Calculated properties

In2Ga3AsBi4 in R3m | r²SCAN+SOC | electronic DOS in a window of about ±0.2 eV centered on the Fermi energy 0.111 states/eV per atom
rhombohedral Y2PdTe in R3m, #160 | r2SCAN | electronic DOS in a window of about ±0.2 eV centered on the Fermi energy 0.363 states/eV per atom | average Fermi velocity 3.420 10⁵ m/s | direction-averaged ωp 2.273 eV | free-carrier plasma energy in the ab plane 2.350 eV | intraband plasma energy for polarisation parallel to the c axis 2.111 eV | (ρλ)_avg over directions 42.35 10⁻¹⁶ Ω m²
HfTa2NbC4 in Pmmm, on the lattice of VTa2NbC4 | HISS | electronic DOS in a window of about ±0.2 eV centered on the Fermi energy 0.235 states/eV per atom
MoRuIrO6 in P3m1, -1% biaxial strain in the (0001) plane | PBEsol+U | electronic DOS in a window of about ±0.2 eV centered on the Fermi energy 0.284 states/eV per atom | spin polarization ratio near the Fermi energy 7.16 % | maximum spin magnetic moment on a single atom 1.885 μ_B